First-principles data

Formula  Space group  Case  Theory  Remark  Result
plutonium tribromide (PuBr<sub>3</sub>)  C2/m  -  r²SCAN+rVV10  -  nearest-neighbour Pu–Br distance 2.89 angstrom
rutile tin dioxide  P4<sub>2</sub>/mnm  -  r²SCAN  -  mean CLTE (1000 K) 5.3 10⁻⁶/K; mean CLTE (1300 K) 5.4 10⁻⁶/K
SrHf(PO4)2  C2/m  -  r²SCAN  -  rate of change of the top mode's frequency with pressure 4.0 cm-1/GPa; mode Grüneisen parameter of the highest-frequency phonon 0.19; minimum phonon Gruneisen parameter with a low-frequency cutoff of 50 cm-1 -2.3; modulus of volume elasticity 59 GPa
CuMgO2  I41/amd  at 600 K  r²SCAN  -  median speed of the phonons responsible for heat conduction along the hardest heat-flow direction 2.4 km s⁻¹; τ<sub>median</sub> of heat carriers along the axis of smallest κ 7.0 ps
Zr<sub>3</sub>NiO  Cmcm  T = 600 K  r²SCAN  metallic, and in good metals electrons carry most of the heat; by r2SCAN, their part is 11 W/(m K) at 300 K; the lattice part leaves out scattering by electrons, so may be too high  lattice contribution to the thermal conductivity parallel to a 4.3 W/mK; lattice thermal conductivity along [010] 2.9 W/mK; c-axis lattice thermal conductivity 3.7 W/mK
Ag(AsF<sub>6</sub>)F  Imma  -  r²SCAN  without LO-TO splitting  highest phonon wavenumber at q = 0 (without LO–TO splitting) 749 cm-1
NaGeO(AsO<sub>4</sub>)  C2/c  -  r²SCAN  -  RMS atomic displacement (As, a axis, 298 K) 0.061 angstrom; √⟨u_b²⟩ of As at 298 K 0.058 angstrom; root-mean-square displacement of arsenic along the c axis at 298 K 0.061 angstrom; RMS atomic displacement (O, a axis, 298 K) 0.081 angstrom; √⟨u_b²⟩ of O at 298 K 0.081 angstrom; root-mean-square displacement of oxygen along the c axis at 298 K 0.082 angstrom
RhAsO<sub>4</sub>  I4<sub>1</sub>md  -  r²SCAN  without LO-TO splitting  highest phonon wavenumber at q = 0 (without LO–TO splitting) 852 cm-1
Cs3Pb2(CO3)3I  C2/m  -  r²SCAN  -  first moment of the normalized cesium partial phonon density of states 57 cm-1; first moment of the normalized lead partial phonon density of states 78 cm-1; first moment of the normalized carbon partial phonon density of states 985 cm-1; first moment of the normalized oxygen partial phonon density of states 471 cm-1; first moment of the normalized iodine partial phonon density of states 48 cm-1
HfGeS  P4/nmm  -  PBEsol + spin-orbit coupling  -  superconducting transition temperature for μ* = 0.10 0.00 K; superconducting transition temperature for μ* = 0.16 0.00 K
zinc gallium selenide (ZnGa<sub>2</sub>Se<sub>4</sub>)  P-42m  T = 300 K  r²SCAN  -  median phonon MFP for thermal transport 86 nm; median phonon group velocity (heat-carrying modes) 2.1 km s⁻¹; median heat-carrier lifetime 37 ps
Y<sub>2</sub>RhSbO<sub>7</sub>  Imma  T = 300 K  r²SCAN  -  median phonon MFP for thermal transport 73 nm; median phonon group velocity (heat-carrying modes) 3.8 km s⁻¹; median heat-carrier lifetime 17 ps
magnesium telluride (MgTe)  F-43m  electrons as charge carriers  r²SCAN + spin-orbit coupling  -  max. power factor/τ (T = 300 K) 9.4 ×10¹⁰ W/(m K² s); max. power factor/τ (T = 600 K) 27 ×10¹⁰ W/(m K² s); max. power factor/τ (T = 900 K) 51 ×10¹⁰ W/(m K² s)
Ag<sub>2</sub>InF<sub>5</sub>  Cmcm  -  r²SCAN + spin-orbit coupling  The undoped crystal's own electrons and holes change the coefficient by 10 μV/K or more up to 10¹⁸ per cm³ at 900 K, and the second set's often at heavier doping and lower temperature too. Those values hang on the gap, and on giving electrons and holes the same relaxation time. r2SCAN usually makes a gap too narrow. HSE06 gives these bands a gap of 2.94 eV; The holes are so heavy that they may hop rather than move in bands, which the calculation assumes  intrinsic S<sub>aa</sub>(900 K) -836 μV K⁻¹; S<sub>b</sub> (undoped, 900 K) -874 μV K⁻¹; S<sub>c</sub> (undoped, 900 K) -628 μV K⁻¹
FrFeCl3  C2/c  -  r²SCAN+U+rVV10  -  ΔE<sub>f</sub> -1.7 eV atom⁻¹
CoFeAlO<sub>4</sub>  P4<sub>1</sub>22  -  HSE  -  electronic dielectric constant 4.21; refractive index (RI) 2.05; birefringence 0.006; R (below E<sub>g</sub>) 0.119; electronic contribution to the polarizability 8.75 Å³ per formula unit
FeRh<sub>2</sub>Se<sub>4</sub>  C2/m  -  r²SCAN  -  RMS atomic displacement (Fe, a axis, 298 K) 0.096 angstrom; √⟨u_b²⟩ of Fe at 298 K 0.114 angstrom; root-mean-square displacement of iron along the c axis at 298 K 0.115 angstrom; RMS atomic displacement (Rh, a axis, 298 K) 0.085 angstrom; √⟨u_b²⟩ of Rh at 298 K 0.071 angstrom; root-mean-square displacement of rhodium along the c axis at 298 K 0.069 angstrom
CsY(SeO3)2  Pa-3  -  r²SCAN  -  one-dimensional rms displacement of Cs atoms at 298 K 0.138 angstrom; one-dimensional rms displacement of Y atoms at 298 K 0.087 angstrom; one-dimensional rms displacement of Se atoms at 298 K 0.092 angstrom; one-dimensional rms displacement of O atoms at 298 K 0.129 angstrom
pilsenite (Bi<sub>4</sub>Te<sub>3</sub>)  -  T = 300 K  r²SCAN+rVV10  Its ground state's k-mesh showed a gap that its calculated bands lack, so these runs had an insulator's smearing and k-points, and their numbers may be far off  median speed of the phonons responsible for heat conduction along the easiest heat-flow direction 0.90 km s⁻¹; median phonon scattering time for heat-carrying modes in the direction of best heat conduction 15 ps
SrP2  P21/c  electrons  HSE06 + spin-orbit coupling  -  (S²σ/τ)_max at T = 300 K subject to abs(S) ≥ 100 μV/K 3.5 ×10¹⁰ W/(m K² s); (S²σ/τ)_max at T = 600 K subject to abs(S) ≥ 100 μV/K 15 ×10¹⁰ W/(m K² s)
ilmenite-type sodium manganese trichloride  -  -  r²SCAN+U  -  nearest-neighbour Mn–Cl distance 2.53 angstrom; nearest-neighbour Na–Cl distance 2.73 angstrom
Ta3Sn  Pm-3n  -  r²SCAN  -  mean CLTE (1000 K) 7.3 10⁻⁶/K; mean CLTE (1300 K) 7.3 10⁻⁶/K
SrAg2S2  P-3m1  holes  HSE06 + spin-orbit coupling  -  Seebeck coefficient at 300 K and a carrier concentration of 1e+18 cm⁻³ 591 μV K⁻¹; Seebeck coefficient at 300 K and a carrier concentration of 1e+19 cm⁻³ 396 μV K⁻¹; Seebeck coefficient at 300 K and a carrier concentration of 1e+20 cm⁻³ 221 μV K⁻¹; Seebeck coefficient at 300 K and a carrier concentration of 1e+21 cm⁻³ 83 μV K⁻¹
TiSn<sub>2</sub>O<sub>4</sub>  P4<sub>2</sub>/mbc  -  r²SCAN  -  first moment of the normalized titanium partial phonon density of states 284 cm-1; first moment of the normalized tin partial phonon density of states 129 cm-1; first moment of the normalized oxygen partial phonon density of states 400 cm-1